First-principles data

V2FeNi5 [Pbam] by DFT (r2SCAN) => electrons per atom (filled shells, V 3d) 3.9, band centre from the Fermi level (filled shells, V 3d) -2.67 eV, electrons per atom (filled shells, Fe 3d) 6.8, band centre from the Fermi level (filled shells, Fe 3d) -3.03 eV, electrons per atom (filled shells, Ni 3d) 8.8, band centre from the Fermi level (filled shells, Ni 3d) -2.43 eV
TlIn2PaBr8 [P2/m] by r2SCAN+rVV10 => electrons per atom (filled shells, Tl 6s) 2.0, band centre from the valence band top (filled shells, Tl 6s) -4.37 eV, electrons per atom (filled shells, Tl 6p) 0.8, electrons per atom (filled shells, In 5s) 1.9, band centre from the valence band top (filled shells, In 5s) -2.55 eV, electrons per atom (filled shells, In 5p) 0.9
Eu3MgTa2O9 [P-3m1] by DFT (r2SCAN) => volume 12.8 Å³ per atom
Cs<sub>2</sub>InCrF<sub>6</sub> [Fm-3m] by r2SCAN+U => electron effective mass 9.10 electron masses